PET-OMat-S (machine-learned potential) gives NbSi₇C₈ (P3m1, #156) a GH of 137.1 GPa, a Young's modulus (Voigt–Reuss–Hill average) of 335.5 GPa, an elastic stiffness coefficient c11 of 425.7 GPa, an elastic stiffness coefficient c12 of 102.2 GPa, an elastic stiffness coefficient c13 of 70.84 GPa and an elastic stiffness coefficient c33 of 481.0 GPa.

MACE-MPA-0+D3(BJ) (machine-learned potential) predicts that Na₂CsAsO₄ (I4̄2m, #121) has a GH of 22.01 GPa, a Young's modulus (Voigt–Reuss–Hill average) of 56.87 GPa, an elastic stiffness coefficient c11 of 87.64 GPa, an elastic stiffness coefficient c12 of 35.41 GPa, an elastic stiffness coefficient c13 of 30.01 GPa and an elastic stiffness coefficient c33 of 55.78 GPa.

MACE-MPA-0 (machine-learned potential) predicts that WVB₄ (Pmma, #51) has a GH of 190.1 GPa, a Young's modulus (Voigt–Reuss–Hill average) of 470.4 GPa, a Poisson's ratio (Voigt–Reuss–Hill average) of 0.237, a polycrystalline longitudinal sound velocity of 7.722 km/s, a transverse elastic wave velocity in the polycrystal of 4.533 km/s and a Debye temperature from elastic wave velocities of 738.4 K.

SevenNet-l3i5+D3(BJ) (machine-learned potential) predicts that MgSnN2 (Cm) has a GH of 55.32 GPa, a Young's modulus (Voigt–Reuss–Hill average) of 143.6 GPa, a Poisson's ratio (Voigt–Reuss–Hill average) of 0.298, a polycrystalline longitudinal sound velocity of 6.152 km/s, a transverse elastic wave velocity in the polycrystal of 3.301 km/s and a Debye temperature from elastic wave velocities of 455.5 K.

PET-OMAD-S (machine-learned potential) predicts that Y₃Ga₄N₇ (R3m, #160) has a GH of 25.34 GPa, a Young's modulus (Voigt–Reuss–Hill average) of 71.51 GPa, an elastic stiffness coefficient c11 of 209.7 GPa, an elastic stiffness coefficient c12 of 93.49 GPa, an elastic stiffness coefficient c13 of 82.61 GPa and an elastic stiffness coefficient c33 of 278.7 GPa.

SevenNet-l3i5 (machine-learned potential) gives HfIn₂MgO₆ (R3̄, #148) (remark: doubtful: the cells may differ in a second way, such as a distortion that only some of them made, so their differences needn't come from the stated change) a GH of 65.16 GPa, a Young's modulus (Voigt–Reuss–Hill average) of 167.0 GPa, an elastic stiffness coefficient c11 of 238.8 GPa, an elastic stiffness coefficient c12 of 104.7 GPa, an elastic stiffness coefficient c13 of 70.43 GPa and an elastic stiffness coefficient c33 of 192.3 GPa.

PET-OMat-S (machine-learned potential) predicts that Ni₂Pt₃Fe₂ (Cm, #8) has a GH of 75.82 GPa, a Young's modulus (Voigt–Reuss–Hill average) of 187.4 GPa, a Poisson's ratio (Voigt–Reuss–Hill average) of 0.235, a polycrystalline longitudinal sound velocity of 3.900 km/s, a transverse elastic wave velocity in the polycrystal of 2.294 km/s and a Debye temperature from elastic wave velocities of 318.6 K.

PET-MAD-S 1.6 (machine-learned potential) gives InBAsSb (P4/mmm) a GH of 29.28 GPa, a Young's modulus (Voigt–Reuss–Hill average) of 77.71 GPa, an elastic stiffness coefficient c11 of 147.6 GPa, an elastic stiffness coefficient c12 of 74.17 GPa, an elastic stiffness coefficient c13 of 28.37 GPa and an elastic stiffness coefficient c33 of 128.6 GPa.

PET-MAD-S 1.6 (machine-learned potential) gives Ti₂ZnMgIr₄ (I4/mmm, #139) a GH of 88.69 GPa, a Young's modulus (Voigt–Reuss–Hill average) of 232.8 GPa, an elastic stiffness coefficient c11 of 305.2 GPa, an elastic stiffness coefficient c12 of 149.9 GPa, an elastic stiffness coefficient c13 of 162.4 GPa and an elastic stiffness coefficient c33 of 299.3 GPa.

PET-OMat-S (machine-learned potential) gives CaLaMg4Cu4 (P-1) a GH of 19.01 GPa, a Young's modulus (Voigt–Reuss–Hill average) of 50.28 GPa, a Poisson's ratio (Voigt–Reuss–Hill average) of 0.323, a polycrystalline longitudinal sound velocity of 4.227 km/s, a transverse elastic wave velocity in the polycrystal of 2.163 km/s and a Debye temperature from elastic wave velocities of 258.7 K.

SevenNet-l3i5 (machine-learned potential) predicts that CaPt3Si2 (P6/mmm) has a GH of 43.51 GPa, a Young's modulus (Voigt–Reuss–Hill average) of 118.9 GPa, an elastic stiffness coefficient c11 of 185.5 GPa, an elastic stiffness coefficient c12 of 102.4 GPa, an elastic stiffness coefficient c13 of 127.8 GPa and an elastic stiffness coefficient c33 of 299.1 GPa.

PET-OMat-S (machine-learned potential) predicts that Ni₆CoSb (P4/mmm, #123) has a GH of 68.21 GPa, a Young's modulus (Voigt–Reuss–Hill average) of 181.4 GPa, an elastic stiffness coefficient c11 of 253.5 GPa, an elastic stiffness coefficient c12 of 136.9 GPa, an elastic stiffness coefficient c13 of 149.3 GPa and an elastic stiffness coefficient c33 of 221.6 GPa.

r2SCAN gives Ga₂MgSe₂S₂ (C2, #5) a GH of 22.70 GPa, a Young's modulus (Voigt–Reuss–Hill average) of 58.25 GPa, a Poisson's ratio (Voigt–Reuss–Hill average) of 0.283, a polycrystalline longitudinal sound velocity of 4.397 km/s and a transverse elastic wave velocity in the polycrystal of 2.418 km/s.

PET-OMat-S (machine-learned potential) gives ZnMo₃ (Pm3̄n, #223) a GH of 39.23 GPa, a Young's modulus (Voigt–Reuss–Hill average) of 110.7 GPa, an elastic stiffness coefficient c11 of 247.7 GPa, an elastic stiffness coefficient c12 of 184.3 GPa, an elastic stiffness coefficient c44 of 45.22 GPa and a Poisson's ratio (Voigt–Reuss–Hill average) of 0.410.

r2SCAN gives Ga₄SbP₃ (P6₃mc, #186) a GH of 49.66 GPa, a Young's modulus (Voigt–Reuss–Hill average) of 122.5 GPa, an elastic stiffness coefficient c11 of 147.9 GPa, an elastic stiffness coefficient c12 of 46.64 GPa and an elastic stiffness coefficient c13 of 30.87 GPa.

MACE-MPA-0 (machine-learned potential) predicts that Ba3Au2Zn2P4 (P-3m1) has a GH of 31.02 GPa, a Young's modulus (Voigt–Reuss–Hill average) of 79.43 GPa, an elastic stiffness coefficient c11 of 107.2 GPa, an elastic stiffness coefficient c12 of 38.25 GPa, an elastic stiffness coefficient c13 of 39.93 GPa and an elastic stiffness coefficient c33 of 92.68 GPa.

AM05 predicts that SbTlF₆ (R3̄, #148) has a GH of 3.94 GPa, a Young's modulus (Voigt–Reuss–Hill average) of 10.20 GPa, an elastic stiffness coefficient c11 of 14.45 GPa, an elastic stiffness coefficient c12 of 3.58 GPa and an elastic stiffness coefficient c13 of 6.38 GPa.

PET-OMat-S (machine-learned potential) predicts that NiAg₈ (I4/mmm, #139) has a GH of 24.36 GPa, a Young's modulus (Voigt–Reuss–Hill average) of 67.39 GPa, an elastic stiffness coefficient c11 of 137.2 GPa, an elastic stiffness coefficient c12 of 63.01 GPa, an elastic stiffness coefficient c13 of 88.82 GPa and an elastic stiffness coefficient c33 of 111.4 GPa.

r2SCAN predicts that BaSi₄O₉ (C2, #5) has a GH of 47.02 GPa, a Young's modulus (Voigt–Reuss–Hill average) of 128.4 GPa, a Poisson's ratio (Voigt–Reuss–Hill average) of 0.365, a polycrystalline longitudinal sound velocity of 7.339 km/s and a transverse elastic wave velocity in the polycrystal of 3.382 km/s.

PET-MAD-S 1.6 (machine-learned potential) gives Sr₄CaO₅ (C2/m, #12) a GH of 61.55 GPa, a Young's modulus (Voigt–Reuss–Hill average) of 151.0 GPa, a Poisson's ratio (Voigt–Reuss–Hill average) of 0.227, a polycrystalline longitudinal sound velocity of 6.075 km/s, a transverse elastic wave velocity in the polycrystal of 3.612 km/s and a Debye temperature from elastic wave velocities of 467.1 K.

PET-OMat-S (machine-learned potential) gives Pt₂Mg₂Si₃ (C2/m, #12) a GH of 38.89 GPa, a Young's modulus (Voigt–Reuss–Hill average) of 105.1 GPa, a Poisson's ratio (Voigt–Reuss–Hill average) of 0.351, a polycrystalline longitudinal sound velocity of 4.706 km/s, a transverse elastic wave velocity in the polycrystal of 2.254 km/s and a Debye temperature from elastic wave velocities of 298.2 K.

MEAM (force field) predicts that MnFeCo3Ni3 (P4mm) has a GH of 79.20 GPa, a Young's modulus (Voigt–Reuss–Hill average) of 208.6 GPa, an elastic stiffness coefficient c11 of 266.1 GPa, an elastic stiffness coefficient c12 of 151.2 GPa, an elastic stiffness coefficient c13 of 150.3 GPa and an elastic stiffness coefficient c33 of 272.8 GPa.

PET-OMat-S (machine-learned potential) gives ZnSn₄Te₅ (I4/mmm, #139) a GH of 19.57 GPa, a Young's modulus (Voigt–Reuss–Hill average) of 50.07 GPa, an elastic stiffness coefficient c11 of 59.11 GPa, an elastic stiffness coefficient c12 of 34.55 GPa, an elastic stiffness coefficient c13 of 15.05 GPa and an elastic stiffness coefficient c33 of 93.44 GPa.

PET-MAD-S 1.6 (machine-learned potential) gives Zr₄N₃ (C2/m, #12) a GH of 117.0 GPa, a Young's modulus (Voigt–Reuss–Hill average) of 289.8 GPa, a Poisson's ratio (Voigt–Reuss–Hill average) of 0.239, a polycrystalline longitudinal sound velocity of 7.036 km/s, a transverse elastic wave velocity in the polycrystal of 4.122 km/s and a Debye temperature from elastic wave velocities of 564.2 K.